| Compound | Functional | Remark | Result |
|---|---|---|---|
| asymmetric 48.2° grain boundary (5 -7 1)/(-1 -1 1) (Σ15) in bcc W | LAK + Landauer transport | the same calculation in r2SCAN missed its lab check | resistance–area product (RA) 1.77 fΩ m²; mean reflection coefficient for electrons arriving from the (5 -7 1) grain 55.8 %; mean reflection coefficient for electrons arriving from the (-1 -1 1) grain 56.9 %; conductance per area from the Landauer formula 0.3178 ×10¹⁵ S/m² |
| Σ7 (321)[-111] symmetric tilt grain boundary in fcc Ir | r2SCAN + Landauer transport | this method missed its lab check | resistance–area product (RA) 0.757 fΩ m²; mean electron reflection probability 60.2 %; conductance per area from the Landauer formula 0.7963 ×10¹⁵ S/m² |